Calculated properties

1. bixbyite In2O3 (Ia-3), Mo on In's site next to N on O's site, charge +1, spin 1/2, on the In site with 6 O at a mean 2.19 Å, about C1 symmetry, nucleus: In with 6 O at 2.12 to 2.27 Å, 3.4 Å from the atom with the most spin: PBEsol on HSE06 geometries (remark: not a gapped ground state in this method; the isotropic part lacks core polarization) isotropic ¹¹⁵In hyperfine coupling a 281 MHz, axial ¹¹⁵In hyperfine coupling b (A∥ = a + 2b) 4.14 MHz